Simulation summary

Calculations on bis(tert-butylimido)bis(dimethylamido)molybdenum adsorbed on a full inhibitor layer of (dimethylamino)trimethylsilane (bound by SiMe3(NMe2) + H* → SiC3H9* + C2H7N; 2.7 per nm²), less one molecule per cell, on amorphous Al2O3 with 7.2 OH per nm² (1.11 nm² cell) with transition-state theory on HSE06-D3(BJ)//r2SCAN+rVV10 (remark: not checked against measurements; crowded by its periodic images; one patch of a glass that a learned potential made; the slab has a lower form; with estimated vibrations) yield an Arrhenius parameter Ea of molecular desorption at 250 °C of 1.11 eV, a log10 k_des (k_des in s⁻¹) for desorption of the intact molecule at 150 °C of 6.5, a log10 k_des (k_des in s⁻¹) for desorption of the intact molecule at 250 °C of 9.0 and a log10 k_des (k_des in s⁻¹) for desorption of the intact molecule at 350 °C of 10.7.
Calculations on the reaction Si3H8(g) + H* → SiH3* + Si2H6(g) (exchange with a surface group; the molecule's Si atom gives one of its own H atoms to the leaving group, and takes the surface's) at a surface Si atom at a step's edge on hydrogen-terminated Si(001)-2×1 surface with SB steps in the non-rebonded configuration (in-plane supercell area 4.73 nm²) with HSE06-D3(BJ)//r2SCAN+rVV10 (remark: not checked against measurements) yield a ΔE_ads before reaction (negative if bound) of -0.53 eV, a reaction energy ΔE, separated reactants → separated products of -0.19 eV, a ΔE_rxn from the separated reactants to the adsorbed products, prior to desorption of -0.57 eV and a ΔE_des of the gaseous product of 0.38 eV.